HF adsorbed on clean Si(100)-p(2×2) with tilted dimers, 0.8 molecules nm⁻², periodic surface cell, 1.18 nm² in area | r2SCAN+rVV10 (remark: from a provisional projection) | ⟨ICOHP⟩ of H–Si bonds, added H bound to 1 Si -6.09 eV | average covalent bond order ICOBI between H and Si for newly added H bonded to 1 Si 0.94